First-principles data

interstitial F in amorphous InGaZnO4 of low density (4.75 g/cm³), charge -1, as a fluoride ion, with F bonded to In at 2.14 Å, In at 2.22 Å, Ga at 2.34 Å; r²SCAN (remark: a learned potential made the glass); highest harmonic wavenumber of the defect's atoms, with the host held: 403 cm-1; Bader charge of that F: -0.81 e
amorphous Si3N4 with 4.3 NH2 and 4.3 NH per 100 Å² of surface, reaction N-H* + Ru(tmm)(CO)3 → N-Ru(CO)3(tmm·H)* (Ru(tmm)(CO)3 = tricarbonyl(trimethylenemethane)ruthenium) at a full inhibitor layer of butanoic acid (bound by nPrCOOH + NH2* → C4H7O2* + NH3; 4.3 per nm²), 1.16 nm² surface unit cell, gas-phase pressure of 10 Pa; transition-state theory on HSE06-D3(BJ)//r²SCAN+rVV10 (remark: not checked against measurements; from a constrained structure, not a true saddle; its edge-sharing tetrahedra may be unusually reactive; one patch of a glass that a learned potential made; the slab has a lower form; the true top may be higher; with estimated vibrations); log10 of the rate constant of the reaction from the adsorbed state in s⁻¹ (250 °C): -13.0
SiC in P63mc, (6,2) 2SSF on (0001), 4H crystal, layers counted towards the silicon face in Zhdanov notation, in-plane lattice expanded biaxially by 2%, fault repeat distance 50 Å; r²SCAN (remark: not checked against measurements); calculated band gap narrowing: 0.664 eV; valence band edge relative to the perfect crystal's: 0.014 eV; conduction band edge relative to the perfect crystal's: -0.649 eV
gas-phase ion-pair formation e⁻ + MgCl(NEt2) → MgCl⁻ + NEt2⁺ (rearranged) + e⁻; PBE0-D3(BJ)//ωB97X-D3(BJ) (remark: not checked against measurements); thermochemical threshold energy at 0 K: 6.48 eV
sinoite (Si2N2O), O-site vacancy (V_O), overall spin moment 1 μB when the defect charge is -1, 0 μB when it is -2; HSE06; mass-weighted displacement ΔQ between the charge states (-1/-2): 2.63 amu^½ Å; largest displacement of an atom between the charge states (-1/-2): 0.28 Å
the gas-phase dissociative electron attachment e⁻ + NbMe → Nb + CH3⁻; B2GP-PLYP-D3(BJ)//ωB97X-D3(BJ) (remark: not checked against measurements); thermochemical threshold energy at 0 K: 2.60 eV
the gas-phase reaction Si(CH3)3(OCH3) + Si(OH)2(OSiH3)2 → Si(CH3)3(OSi(OH)(OSiH3)2) + CH3OH, second reactant: a molecular model of a geminal silanol; surface modeled: silica; PBE0-D3(BJ)//ωB97X-D3(BJ) (remark: not checked against measurements); activation enthalpy at 298 K (from separated reactants, singlet path): 88.2 kJ/mol
free-standing HfO2 slab (parent phase: antipolar orthorhombic Pbca, orientation: (100), cation layers: 6), clean surfaces, biaxial strain ε = -1.5%, indices of the 10.0 × 5.2 × 5.0 Å bulk cell; r²SCAN+rVV10 (remark: this method missed its lab check); change from the bulk in the spacing between cation layers 1 and 2 (counted from the face with the higher vacuum level): 11.5 %; change from the bulk in the spacing between cation layers 2 and 3 (counted from the face with the higher vacuum level): -0.2 %; change from the bulk in the spacing between cation layers 3 and 4 (counted from the face with the higher vacuum level): 0.1 %; change from the bulk in the spacing between cation layers 4 and 5 (counted from the face with the higher vacuum level): 0.2 %; change from the bulk in the spacing between cation layers 5 and 6 (counted from the face with the higher vacuum level): -1.8 %